Calculated properties

## H-terminated Si₀.₅Ge₀.₅(100)-(2×1) (one H per dimer atom), surface Ge atom (bonded to H and 2 Ge, and to Si of the adsorbate; 0.1 Å above the adsorbate-free surface's top heavy atom) beside reacted SiF2 (inserted into a surface Ge-Si bond), surface concentration Γ = 0.82 nm⁻²
r²SCAN ΔSCF on r²SCAN+rVV10 geometries results
remark: its lab check passed, but had no case like this; one random arrangement of the alloy; a 3p hole stands in for the 3d one; other products may be lower
Ge 3d5/2 core-level binding energy (CLBE, from the surface's pre-adsorption vacuum level, aligned to one measured peak): 33.88 eV
Ge 3d5/2 core-level shift with respect to the substrate line: 0.25 eV
initial-state contribution to the substrate-referenced germanium 3d5/2 binding-energy shift: -0.01 eV
relaxation contribution to the Ge 3d5/2 chemical shift with respect to the substrate peak: 0.26 eV

## bare Ge(100) slab with p(2×2) dimer buckling, surface Ge atom (bonded to 3 Ge, and to F of the adsorbate; 0.5 Å below the adsorbate-free surface's top heavy atom) beside reacted NF3 (split into F2N (on Ge) and F (on Ge)), surface concentration Γ = 0.78 nm⁻²
r²SCAN ΔSCF on r²SCAN+rVV10 geometries results
remark: a 3p hole stands in for the 3d one; other products may be lower
Ge 3d5/2 core-level binding energy (CLBE, from the surface's pre-adsorption vacuum level, aligned to one measured peak): 34.56 eV
Ge 3d5/2 core-level shift with respect to the substrate line: 0.76 eV
initial-state contribution to the substrate-referenced germanium 3d5/2 binding-energy shift: 0.46 eV
relaxation contribution to the Ge 3d5/2 chemical shift with respect to the substrate peak: 0.30 eV